First-principles data

Crystal; Case; Method; Remark; Result
As-substituted hexagonal MoSi₂(101̄1) (one Mo site, 2.4 Å below the Si-terminated surface); -; BEEF-vdW on rescaled rev-vdW-DF2 geometries; "the same calculation in rev-vdW-DF2 missed its lab check on pure metals; metastable, as a structure with a displaced host atom lies over 1 eV lower"; "E_form(As_Mo) with respect to AsH₃(g) − 3/2 H₂(g) and solid Mo 3.36 eV; segregation energy E_seg with respect to the same type of site at a depth of 4.6 Å (negative if this site is favoured) -0.84 eV"
O vacancy near the interface of SiO₂-on-Si(001) (structure model 3); 2.7 Å from interface 1 in a-SiO₂, coordinated by 2 Si; HISS; "one site in one model; one charge is only metastable; not converged with the cell's size; the same calculation in HSE06 missed its lab check"; defect level (+2/0) above EV of silicon -1.54 eV
amorphous SiO₂ film surface with an areal OH density of 4.1/nm²; reaction OH* + ethanedithiol → C2H5S2* + H2O (ethanedithiol = 1,2-ethanedithiol), at a gas pressure of 10 Pa, in a 1.45 nm² simulation cell; transition-state theory on ωB97M-V//r2SCAN+rVV10; "r2SCAN+rVV10 missed its lab check on sticking probabilities; one patch of a glass that a learned potential made; the slab has a lower form"; "log10 of the net rate per site in s⁻¹ at 150 °C, ignoring competing reactions -14.1; log10 of the net rate per site in s⁻¹ at 250 °C, ignoring competing reactions -11.8; log10 of the net rate per site in s⁻¹ at 350 °C, ignoring competing reactions -10.2; log10 of the net rate per site in s⁻¹ at 450 °C, ignoring competing reactions -9.1"
gaseous CFBr2; name: dibromofluoromethyl radical; binary-encounter-Bethe (BEB) theory on Hartree-Fock orbitals with an ωB97M-V threshold; not checked against measurements; "ionization rate constant Kiz for Maxwellian electrons at Te = 2 eV 2.6e-16 m³/s; ionization rate constant Kiz for Maxwellian electrons at Te = 3 eV 2.1e-15 m³/s; ionization rate constant Kiz for Maxwellian electrons at Te = 5 eV 1.4e-14 m³/s; ionization rate constant Kiz for Maxwellian electrons at Te = 10 eV 6.9e-14 m³/s"
atomic P on Ir(211); -; rev-vdW-DF2; this method missed its lab check; ΔE_form (ref. PH₃(g) and H₂(g)) -2.80 eV
the C40 VSi2(0001) / 7 F atoms per nm² / C40 VSi2(0001) junction; listed from the bottom up, close-packed rows parallel; LDA + Landauer transport; "the same calculation in r2SCAN missed its lab check on sharp joins of pure metals; an idealized interface; its magnetic state is unsure; a lower structure may exist"; "specific resistance, ↑ spin channel only 8.85 fΩ m²; RA_↓ 8.77 fΩ m²"
a-InGaZnO₄ at a low density of 5.53 g/cm³; "O atom (bonded to 3 In and 1 Zn; 3.85 Å from the defect) at an O vacancy (charge 0; the missing O was bonded to 4 In; nearest metals In at 2.0 Å, In at 2.1 Å, In at 2.5 Å, In at 2.5 Å and Ga at 3.5 Å)"; r²SCAN; "not checked against measurements; a learned potential made the glass; with the core hole its sign may differ"; "O 1s binding energy shift in the initial-state approximation, relative to the O mean in the pristine film 0.67 eV; initial-state oxygen 1s core-electron binding energy minus that of the same atom without the defect 0.27 eV"
TiN (100), bare; "W(CO)6 adsorbed on a full inhibitor layer of butanethiol (bound by BuSH → C4H9S* + ½ H2; 5.6 per nm²), 1.78 nm² periodic slab model"; optB88-vdW//r2SCAN+rVV10; "not checked against measurements; its electronic state is in doubt; the reference layer relaxed to a lower form"; non-dissociative adsorption energy (negative if bound) -0.43 eV
HfO₂ on InGaZn₄O₇ (both amorphous); "O atom (bonded to 1 Zn at 1.95 Å and 2 Hf at 2.05 to 2.16 Å; 4.1 Å from the defect's centre; at the interface) at an O vacancy with added 2 H (charge +4; 1.2 Å into the amorphous InGaZn4O7 from the interface) in a stack"; HSE06 ΔSCF; "atoms' shifts narrowly missed their lab check; one small model of the interface; includes a wider rearrangement of the stack; the passivant doesn't stay bonded at the defect"; ΔEB(O 1s) relative to the same atom in the defect-free system 0.59 eV
gaseous W(NH2); name: amidotungsten; ωB97M-V//ωB97X-D3(BJ); "not checked against measurements; a ground state's spin is unsure"; "vertical IE 6.98 eV; AIE 6.98 eV; EA (vertical) 0.41 eV; EA_adiab 0.52 eV"
reaction Ti(C₂H₅)Br₃* + H* → TiBr₃* + C₂H₆* on Al-terminated γ-TiAl(110); -; r2SCAN+rVV10//rev-vdW-DF2; "this method puts whole depositions too far uphill; the energy of spin polarization is rev-vdW-DF2's; the slab's lower magnetic state isn't used"; ΔEr (each adsorbed species calculated separately) 0.22 eV
coherent, periodic (001) multilayer of perovskite-phase SrTiO₃ and SrSnO₃; m = 1 and n = 1 cation layers, stress σ = 0, P1; r2SCAN+rVV10; "not checked against measurements; its symmetry isn't settled"; "avg. bond distance for Sr 2.725 angstrom; smallest nearest-neighbor distance around Sr 2.514 angstrom; Sr effective coordination number 10.2; largest deviation of Sr from its ideal lattice site 0.12 angstrom; avg. bond distance for Ti 1.955 angstrom; smallest nearest-neighbor distance around Ti 1.907 angstrom"
three-coordinated Si defect (2 × N, 1 × O neighbors) near the interface of Si(001) with Si₄O₅N₂; 4.1 Å into the amorphous Si4O5N2 from interface 1, total charge 0, reaction: Si-H + HF → Si-F + H2; HISS + transition-state theory with a kT/h prefactor; "one path at one site in one model; an end point may not be fully relaxed; more than one step, with one saddle converged; the path dips below its end; the products have a lower arrangement; not checked against measurements"; "log10 k_−1 (k_−1 in s⁻¹, reverse step, ZPE-corrected) at 125 °C -13.3; log10 k_−1 (k_−1 in s⁻¹, reverse step, ZPE-corrected) at 400 °C -2.4"
clean copper (111) surface; "RuO4 adsorbed on a full inhibitor layer of methanethiol (bound by MeSH → CH3S* + ½ H2; 6.1 per nm²), less one molecule per cell,, at a gas pressure of 10 Pa, in a 1.48 nm² simulation cell"; transition-state theory on rev-vdW-DF2//r2SCAN+rVV10; "not checked against measurements; the inhibitors move aside, over an unknown barrier; with estimated vibrations"; log10 of the fractional coverage of physisorbed or chemisorbed intact molecules in equilibrium with the gas at 250 °C, not counting reactions 0.0
w-ZnS with a 180° domain wall on (213̄0); IDB* structure, kink-kink separation 2.5 cells, kink-mediated wall motion using the existing kinks; r2SCAN+rVV10; this method missed its lab check; expansion normal to the domain wall 9 pm
H-passivated Ge(111); "reaction SnH4(g) + H* → SnH3* + H2(g) (exchange with a surface group; the two bonds swap partners) at a surface Ge atom, 1.25 nm² simulation cell"; HSE06-D3(BJ)//r2SCAN+rVV10 with a CCSD(T) cluster correction; "not checked against measurements; other bonds change too; the product isn't quite the equation's"; "energy change on going from the separated reactants to the separated products 0.23 eV; reaction energy from separated reactants to adsorbed products, before desorption 0.19 eV; E_des of the gaseous product 0.05 eV"
clean RuAl(110) slab; "O atom (bonded to Ru, and to Al and 2 Ru of the surface; one of 4 alike) of intact adsorbed RuO4, adsorbed at an areal density of 1.00/nm²"; RPBE ΔSCF on r2SCAN+rVV10 geometries; "not checked against measurements; partly dissociated, with a bond stretched by over 18%; at best metastable, as a reacted form is lower"; O 1s core-electron binding energy shift (ΔCEBE) relative to O bound to Ru in an isolated RuO₄ molecule once the adsorbate-free substrate's work function is added -4.36 eV
gas-phase reaction Mo(NtBu)2(StBu)2 + SiH4 → Mo(NtBu)2H(StBu) + SiH3(StBu); -; ωB97M(2)//PBE0-D3(BJ); not checked against measurements; molar enthalpy of reaction, Δ_rH_m, at 298 K 71.2 kJ mol⁻¹
bare W(110) substrate; ordered monolayer of the thiol C12H26S (R-SH → RS* + ½ H2, R = dodecyl), 4.72 × 10¹⁴ molecules/cm², 1 per cell; rev-vdW-DF2; -; "gauche defect count of the molecular tails 0 per cell; mean number of adsorbate–substrate bonds 4 per molecule; average S–W bond length (molecule–surface) 2.66 angstrom"
one added water molecule (whole or as two hydroxyls) in amorphous In-Ga oxide (In:Ga = 1:2); at a site beside a void where it rests at charge 0 as two hydroxyls, with O bonded to In at 2.20 Å, In at 2.42 Å, In at 2.51 Å, and O bonded to Ga at 1.94 Å, Ga at 2.00 Å, Fermi level at the conduction band minimum, against water vapour; HSE; "a learned potential made the glass; not checked against measurements, and a related check on crystals missed; without dispersion; one site in one model"; defect formation energy, q = 0 -0.05 eV
non-crystalline In–Ga–Zn oxide with [In]:[Ga]:[Zn] = 2:2:1; "Zn atom (bonded to 4 O; to 3 O without the defect; 2.39 Å from the defect) at interstitial H (charge +1; as a hydroxyl; nearest metals Zn at 2.4 Å, In at 2.4 Å, Zn at 2.6 Å, Ga at 2.7 Å and Zn at 2.9 Å)"; LAK on r2SCAN geometries; "such values missed their lab check; a learned potential made the glass"; C_Q (e²qQ/h) of ⁶⁷Zn 23.4 MHz
non-crystalline In–Ga–Zn oxide with [In]:[Ga]:[Zn] = 2:1:1; "Ga atom (with a share of the trapped electrons; neighbours O at 1.82, 1.94 and 2.02 Å; nearest metal Zn at 2.34 Å; 2.41 Å from the defect) at interstitial H (charge -1; as a hydroxyl; nearest metals Ga at 2.4 Å, In at 2.7 Å, In at 2.7 Å, In at 2.8 Å and In at 2.8 Å)"; r²SCAN; "a learned potential made the glass; metals trap two of the electrons, and in HSE06 such forms are almost never as stable as charge +1"; increase in s-electron count within the atomic sphere relative to the same atom without the defect 0.13
an O vacancy near the interface of amorphous HfO2 on amorphous SiO2; 2.7 Å into the amorphous HfO2 from interface 1, at a site bonded to 3 Hf; HSE; "one site in one model; not converged with the cell's size; this method missed its lab check"; "trap energy ET − EV for the +1/0 transition, with respect to the a-HfO₂ valence band 4.37 eV; energy from the +1/0 transition level up to the amorphous HfO₂ CBM 1.18 eV; trap energy ET − EV for the +1/0 transition, with respect to the a-SiO₂ valence band 5.16 eV; energy from the +1/0 transition level up to the amorphous SiO₂ CBM 2.31 eV"
gas-phase ScBr₃···Si₂H₆ adduct formed prior to ligand exchange to ScHBr₂ and SiH₃SiH₂Br; total electron spin 0; ωB97X-D3(BJ); -; "r(Si–Br) for the bond made in the reaction 3.49 angstrom; Mayer bond index of the Si-Br bond that the reaction creates 0.03"
homogeneous gas-phase protolytic reaction between NbF₅ and N₂H₄ producing Nb(NH₂NH)F₄ and HF; -; ωB97X-D3(BJ); -; "entropy of activation at 298 K with respect to the free reactants (singlet channel, 1 bar standard state) -179.2 J/(mol K); zero-point energy of the singlet transition state relative to the separated reactants 2.2 kJ mol⁻¹"
gas-phase reaction AsH3 + HF → AsH2F + H2; -; r2SCAN-D4//PBE0-D3(BJ); -; molar enthalpy of reaction, Δ_rH_m, at 298 K 19.3 kJ mol⁻¹
Si–O bond cleavage in Si(NH₂)₂(OH)-OSiH₃ (silicon oxynitride cluster model) via acid hydrolysis with H₃O⁺ in water; 3 additional explicit H₂O, etchant at 1 mol L⁻¹, associative reaction path; ωB97M-V/SMD//B3LYP-D4; "this method missed its lab check; the change with temperature is unreliable; probably overstates the barrier, as another protonated group would leave first"; "Gibbs free energy of activation ΔG‡ at 80 °C for the greatest climb from the reactants or any previously reached minimum 58.7 kJ mol⁻¹; log10 of the Eyring rate constant per bond (s⁻¹) at 80 °C and 1 M etchant 4.2; Gibbs free energy of activation ΔG‡ at 160 °C for the greatest climb from the reactants or any previously reached minimum 62.3 kJ mol⁻¹; log10 of the Eyring rate constant per bond (s⁻¹) at 160 °C and 1 M etchant 5.4"
adsorbate-free Pt(111); "surface Pt atom (bonded to 9 Pt, and to Ru of the adsorbate; 0.2 Å above the adsorbate-free surface's top heavy atom) beside the adsorbed product of the step RuCp2 → C10H9Ru* + H* (RuCp2 dissociates at a C-H bond of a ring), adsorbed at an areal density of 0.94/nm²"; r2SCAN ΔSCF on r2SCAN+rVV10 geometries; "its lab check passed, but had no case like this; the program warned about the relaxation's electronic state; the product may have lower forms"; "Pt 4f7/2 binding energy (referenced to the Fermi level, calibrated to one measured line) 70.86 eV; Pt 4f7/2 core-level shift with respect to the substrate line -0.20 eV; initial-state component of the Pt 4f7/2 binding energy shift with respect to the substrate line -0.33 eV; Pt 4f7/2 core-level shift from the substrate line (final-state part only) 0.13 eV"
gaseous WCl3(OH)⁺; cation of: trichloro(hydroxo)tungsten; ωB97M-V//ωB97X-D3(BJ); -; lowest-energy spin multiplicity 2
elementary step CNH₂* → NH₂* + C* on CoAl(110) with mixed Al/Co termination; -; RPBE//rev-vdW-DF2; -; activation energy (Ea) relative to the adsorbed reactant state 1.59 eV
amorphous InGaO_x (In/Ga = 3/1); "O atom (neighbours In at 2.02 Å (which has 6 O), In at 2.04 Å (5 O), In at 2.06 Å (4 O); 2.4 Å from the defect) at interstitial H (charge -1; as H on metal; nearest metals In at 1.9 Å, In at 2.0 Å, In at 3.2 Å, In at 3.4 Å and In at 3.5 Å)"; LAK ΔSCF on r2SCAN geometries; "not checked against measurements; a learned potential made the glass; usually not the lowest form at this charge; without the cell's charged background, about 0.2 eV higher per unit of positive charge"; EB(O 1s) − ⟨EB(O 1s, defect-free film)⟩ -0.71 eV
Ni(111) + 9.6 H/nm² (adsorbed on the bare surface); reaction 1/2 H2(g) → H(surface), in-plane supercell area: 0.62 nm2; RPBE//r2SCAN+rVV10; "r2SCAN+rVV10 missed its lab check; its electronic state is in doubt"; "avg. reaction energy, zero to current coverage -0.39 eV; avg. reaction energy, initial coverage 6.4 nm⁻², final coverage as stated -0.43 eV"